DFT results

HfF4 surface with (100) orientation, reaction Hf* + 4 F* + HNMe2(g) → Hf vacancy + HfF3(NMe2)(g) + HF(g) at a top Hf atom (originally bonded to 6 F), cell area 1.52 nm² by RPBE//r2SCAN+rVV10 (remark: r2SCAN+rVV10 missed its lab check on which materials etch) -> overall reaction energy, normalized per atom removed 1.98 eV
bulk solid phase of AlF3 (R-3c), etch reaction AlF3(s) + CH4(g) → AlF2(CH3)(g) + HF(g) by r2SCAN+rVV10 -> overall reaction energy, normalized per atom removed 5.20 eV
fluorinated α-Al2O3(0001), with 15.3 F per nm², reaction Al* + 3 F* + H2O(g) → Al vacancy + AlF2(OH)(g) + HF(g) at a top Al atom (originally bonded to 3 O and 3 F), 1.37 nm² cell by r2SCAN+rVV10 (remark: this method missed its lab check on which materials etch) -> overall reaction energy, normalized per atom removed 5.31 eV
amorphous form of ZrF4, reaction Zr* + 4 F* + 3 Al(CH3)3(g) → Zr vacancy + ZrF(CH3)3(g) + 3 AlF(CH3)2(g) at a top Zr atom (originally bonded to 6 F), cell area 1.39 nm² by RPBE//r2SCAN+rVV10 (remark: r2SCAN+rVV10 missed its lab check on which materials etch; one site of one small amorphous model) -> overall reaction energy, normalized per atom removed 2.41 eV
bulk solid phase of ZrF4 (C2/c), etch reaction ZrF4(s) + 3 HCOOH(g) → ZrF(HCOO)3(g) + 3 HF(g) by RPBE//r2SCAN+rVV10 (remark: only r2SCAN+rVV10 has a lab check's verdict) -> overall reaction energy, normalized per atom removed 1.67 eV